Calculated properties

Calculations on triclinic MgZnSi2Sb3P [No. 1] (+1.6% axial strain along [001] at fixed cross-section) with PBEsol yield a lowest optical-branch frequency at the BZ center (negative for an imaginary mode) of 54.14 cm-1.

Calculations on tetragonal FePdNi [No. 107] with HSE06 yield a lowest optical-branch frequency at the BZ center (negative for an imaginary mode) of 129.0 cm-1.

With PET-MAD-S 1.6 (machine-learned potential), we obtain for orthorhombic VHf2NbC4 [No. 65] a lowest optical-branch frequency at the BZ center (negative for an imaginary mode) of 66.66 cm-1.

With r2SCAN, we obtain for Mg3ZnS4 [R-3m] a lowest optical-branch frequency at the BZ center (negative for an imaginary mode) of 78.88 cm-1.